AuSb2S2 (space group P-1)
functional: DFT (LDA)
density of states within about 0.4 eV of the Fermi level: 0.248 states/eV per atom

Ti3Ir2NiInAl2 (space group Amm2), neutral nickel antisite on the iridium site (NiIr), 27-atom simulation cell
functional: HISS
density of states within about 0.4 eV of the Fermi level: 0.218 states/eV per atom

PdCd (space group P4/mmm)
functional: DFT (r2SCAN)
density of states within about 0.4 eV of the Fermi level: 0.279 states/eV per atom

Mg15Y (space group P-6m2), cadmium incorporated on the magnesium sublattice (CdMg) (site 1 of 5), 1/45 substitution
functional: DFT (r2SCAN)
density of states within about 0.4 eV of the Fermi level: 0.442 states/eV per atom

ordered Ta0.5Nb0.5WS4 (space group P-6m2), chlorine incorporated on the sulfur sublattice (ClS) (site 2 of 4), 1/24 substitution
functional: GFN1-xTB (tight binding)
density of states within about 0.4 eV of the Fermi level: 0.489 states/eV per atom

PdSe2 (space group Pa-3)
functional: DFT-PBEsol
density of states within about 0.4 eV of the Fermi level: 0.575 states/eV per atom

Pd2CuSn (space group P4/mmm)
functional: DFT-PBEsol
density of states within about 0.4 eV of the Fermi level: 0.399 states/eV per atom

YSc2Al (space group P4/mmm), neutral aluminum antisite on the yttrium site (AlY), 32-atom simulation cell
functional: BEEF-vdW
density of states within about 0.4 eV of the Fermi level: 1.229 states/eV per atom

SnNb2MoS8 (space group P3m1), antimony incorporated on the niobium sublattice (SbNb) (site 2 of 2), 1/6 substitution
functional: rVV10
density of states within about 0.4 eV of the Fermi level: 0.366 states/eV per atom
spin polarisation near the Fermi level: -1.35 %
largest spin moment on one atom: 0.124 μB

Co6HfZr2Si6 (space group I4/mmm), bismuth incorporated on the silicon sublattice (BiSi) (site 1 of 3), doped with 16.7% bismuth
functional: DFT (r2SCAN)
density of states within about 0.4 eV of the Fermi level: 0.602 states/eV per atom

Pt4NiAl5 (space group Cmmm)
functional: DFT (r2SCAN)
density of states within about 0.4 eV of the Fermi level: 0.356 states/eV per atom

Co2Ni2InSb (space group P-6m2)
functional: DFT-PBEsol
remark: not the ground state
density of states within about 0.4 eV of the Fermi level: 1.005 states/eV per atom
spin polarisation near the Fermi level: -44.95 %
largest spin moment on one atom: 1.027 μB

ordered Hf0.2Ti0.8C (space group I4/m), scandium incorporated on the titanium sublattice (ScTi), 1/12 substitution
functional: DFT-PBEsol
density of states within about 0.4 eV of the Fermi level: 0.174 states/eV per atom

PdAgS4 (space group P2/c), neutral Pd vacancy, 24-atom cell
functional: DFT (r2SCAN)
remark: doubtful: the cell's symmetry or starting geometry may have kept it from a lower structure
density of states within about 0.4 eV of the Fermi level: 0.498 states/eV per atom

NaCl-type indium phosphide
functional: hybrid DFT (HSE06)
density of states within about 0.4 eV of the Fermi level: 0.392 states/eV per atom

ZrMoSi4C6 (space group Pmm2), neutral zirconium vacancy (VZr), 48-atom simulation cell
functional: r²SCAN+SOC
density of states within about 0.4 eV of the Fermi level: 0.182 states/eV per atom

La5Si2Sb (space group Fmmm)
functional: hybrid DFT (HSE06)
remark: doubtful: the cells may differ in a second way, such as a distortion that only some of them made, so their differences needn't come from the stated change
density of states within about 0.4 eV of the Fermi level: 0.986 states/eV per atom

In6Al7 (space group R-3m)
functional: DFT-PBEsol
density of states within about 0.4 eV of the Fermi level: 0.426 states/eV per atom

Sc2ZrGa9 (space group P4/mmm), neutral carbon interstitial (C_{i}), 48-atom simulation cell
functional: DFT-PBEsol
density of states within about 0.4 eV of the Fermi level: 0.351 states/eV per atom

Ta4CrCo7 (space group C2), middle dopant pair
functional: DFT (r2SCAN)
remark: doubtful: the cells may be in different spin or electronic states, so their differences needn't come from the stated change
density of states within about 0.4 eV of the Fermi level: 1.219 states/eV per atom

Pt2CuAl (space group P4/mmm), cobalt incorporated on the aluminum sublattice (CoAl), 1/8 substitution
functional: DFT (r2SCAN)
density of states within about 0.4 eV of the Fermi level: 0.270 states/eV per atom
spin polarisation near the Fermi level: -13.32 %
net spin moment of the cell: 2.656 μB
largest spin moment on one atom: 2.228 μB

Sr2Mg5Ag5 (space group Pmmm)
functional: DFT (r2SCAN)
density of states within about 0.4 eV of the Fermi level: 0.483 states/eV per atom

RuCu2O5 (space group C2/m), neutral Cu vacancy (5-fold site), 32-atom cell
functional: vdW-DF-cx
density of states within about 0.4 eV of the Fermi level: 0.547 states/eV per atom

Mn6B2Si (space group Immm)
functional: HSEsol
density of states within about 0.4 eV of the Fermi level: 0.580 states/eV per atom

NiI3 (space group P321)
functional: hybrid DFT (HSE06)
remark: doubtful
density of states within about 0.4 eV of the Fermi level: 0.438 states/eV per atom
spin polarisation near the Fermi level: -38.43 %
largest spin moment on one atom: 1.352 μB

ordered Zn4Al0.5Ga0.5 (space group C2/m)
functional: DFT (r2SCAN)
density of states within about 0.4 eV of the Fermi level: 0.278 states/eV per atom
highest zone-centre vibration of the computed cell: 317.6 cm⁻¹

ordered Si0.5Sn0.5 (space group Cm), gallium incorporated on the tin sublattice (GaSn) (next to 4 Si), doped with 12.5% gallium
functional: DFT (LDA)
density of states within about 0.4 eV of the Fermi level: 0.162 states/eV per atom

LaAg4Sn (space group F-43m), Pb substituting for Sn, 25% Pb
functional: DFT (r2SCAN)
density of states within about 0.4 eV of the Fermi level: 0.472 states/eV per atom

BaMg11Zn (space group P-1), neutral Zn-on-Mg antisite (next to 2 Ba, 9 Mg and 1 Zn), 26-atom cell
functional: vdW-DF-cx
density of states within about 0.4 eV of the Fermi level: 0.462 states/eV per atom

Ti5In3 (space group P6_3/mcm), gallium incorporated on the indium sublattice (GaIn), 1/12 substitution
functional: DFT-PBEsol
density of states within about 0.4 eV of the Fermi level: 1.183 states/eV per atom

YScB4 (space group P6/mmm), Hf substituting for Y, 1 in 9
functional: DFT (r2SCAN)
density of states within about 0.4 eV of the Fermi level: 0.279 states/eV per atom

Y2ZrC3 (space group C2/m)
functional: OFR2
density of states within about 0.4 eV of the Fermi level: 0.641 states/eV per atom